Bi₄GeTe₇ (space group No. 164), V_Bi (q = 0) defect (site 1 of 2), 36 atoms per supercell | rVV10 (remark: doubtful: the moment doesn't fit the electron count, so bands are partly filled on this k-mesh) | net spin moment of the cell 0.739 μB | largest spin moment on one atom 0.069 μB
ordered Mg₀.₅Cd₀.₅SnO₃ (space group No. 146), In_Sn defect (site 1 of 2), 1/8 substitution | RPBE | net spin moment of the cell 0.999 μB | largest spin moment on one atom 0.083 μB
InGa5As6 (space group P1), neutral Ga vacancy (site 4 of 5), 24-atom cell | r2SCAN meta-GGA (remark: doubtful: the moment doesn't fit the electron count, so bands are partly filled on this k-mesh) | net spin moment of the cell 0.554 μB | largest spin moment on one atom 0.099 μB
ordered Mg₀.₂₅Cd₀.₅Zn₀.₂₅O (space group No. 6), As_O defect (next to 1 Cd, 1 Mg and 2 Zn), 6.25% As substitution | DFT (PBEsol) | net spin moment of the cell 1.01 μB | largest spin moment on one atom 0.289 μB
fluorite CaF₂, V_Ca (q = 0) defect, 24 atoms per supercell | PBE+rVV10L | net spin moment of the cell 2 μB | largest spin moment on one atom 0.164 μB
Bi2Sb2SeSTe4, neutral Te vacancy (site 2 of 4) in a sheet, 20-atom cell | AM05 (remark: doubtful) | net spin moment of the cell 0.201 μB | largest spin moment on one atom 0.057 μB
H₂KO₃PS (space group No. 8), V_H (q = 0) defect, 32 atoms per supercell | DFT (PBEsol) | net spin moment of the cell 1 μB | largest spin moment on one atom 0.251 μB
ordered Ba₀.₅Sr₀.₅TiO₃ (space group No. 107), V_O (q = 0) defect (site 1 of 2), 30 atoms per supercell | DFT (PBEsol) (remark: doubtful: the moment doesn't fit the electron count, so bands are partly filled on this k-mesh) | net spin moment of the cell 0.993 μB | largest spin moment on one atom 0.172 μB
Al₂AsInP₂ (space group No. 156), V_Al (q = 0) defect (next to 1 As and 3 P), 24 atoms per supercell | DFT (PBEsol) (remark: doubtful: the moment doesn't fit the electron count, so bands are partly filled on this k-mesh) | net spin moment of the cell 1.184 μB | largest spin moment on one atom 0.143 μB
InAlAs2 (space group P1), neutral In vacancy (site 2 of 3), 24-atom cell | DFT (PBEsol) (remark: doubtful) | net spin moment of the cell 0.093 μB | largest spin moment on one atom 0.023 μB
Mn₂O₄Sr (space group No. 15), V_Sr (q = 0) defect, 28 atoms per supercell | DFT (PBE) | net spin moment of the cell 0.000 μB | largest spin moment on one atom 2.923 μB
ordered Sn₀.₅Si₀.₅O₂ (space group No. 113), Nb_Sn defect, 1/4 substitution | revTPSS | net spin moment of the cell 1 μB | largest spin moment on one atom 0.748 μB
WSBr (space group F-43m), Re substituting for W, 1 in 8 | HSE06 hybrid DFT (remark: doubtful) | net spin moment of the cell 0.000 μB | largest spin moment on one atom 0.000 μB
matlockite (ClFPb) (space group No. 129), Se_Cl defect, 1/8 substitution | r2SCAN meta-GGA | net spin moment of the cell 0.998 μB | largest spin moment on one atom 0.502 μB
wurtzite GaN (space group No. 186), Pb_Ga defect, 1/18 substitution | DFT (PBE) | net spin moment of the cell 0.926 μB | largest spin moment on one atom 0.176 μB
cobalt blue (Al₂CoO₄), Co_Al (q = 0) defect, 28 atoms per supercell | DFT (PBEsol) | net spin moment of the cell 0.001 μB | largest spin moment on one atom 2.494 μB